Computed values

crystal & space group & functional & result \\
\hline
Ba$_{6}$Si$_{2}$I$_{3}$Br & C2/m, No. 12 & r2SCAN+rVV10 & EFG tensor eigenvalue V$_{zz}$ for Si 0.73 ×10²¹ V/m²; asymmetry parameter η of the Si EFG tensor 0.09; EFG tensor eigenvalue V$_{zz}$ for Br -3.61 ×10²¹ V/m²; asymmetry parameter η of the Br EFG tensor 0.19; absolute value of eQV_zz/h at the bromine nucleus 26.9 MHz; highest Br NQR frequency 13.6 MHz \\
BaAg$_{2}$PdF$_{6}$ & C2/m, No. 12 & r2SCAN & EFG tensor eigenvalue V$_{zz}$ for Ag 7.32 ×10²¹ V/m²; asymmetry parameter η of the Ag EFG tensor 0.37; EFG tensor eigenvalue V$_{zz}$ for Ba -7.28 ×10²¹ V/m²; asymmetry parameter η of the Ba EFG tensor 0.21; absolute value of eQV_zz/h at the barium nucleus 41.5 MHz; highest Ba NQR frequency 20.9 MHz \\
Rb$_{2}$MoSe$_{3}$ & C2/m, No. 12 & r2SCAN+rVV10 & EFG tensor eigenvalue V$_{zz}$ for Mo -5.57 ×10²¹ V/m²; asymmetry parameter η of the Mo EFG tensor 0.37; absolute value of eQV_zz/h at the molybdenum nucleus 2.97 MHz; highest Mo NQR frequency 0.867 MHz \\
Sr$_{2}$Mn(BO$_{3}$)$_{2}$ & R-3m, No. 166 & r2SCAN+U & EFG tensor eigenvalue V$_{zz}$ for Sr 8.91 ×10²¹ V/m²; asymmetry parameter η of the Sr EFG tensor 0.00; absolute value of eQV_zz/h at the strontium nucleus 65.7 MHz; highest Sr NQR frequency 11.0 MHz; EFG tensor eigenvalue V$_{zz}$ for Mn -1.80 ×10²¹ V/m²; asymmetry parameter η of the Mn EFG tensor 0.01 \\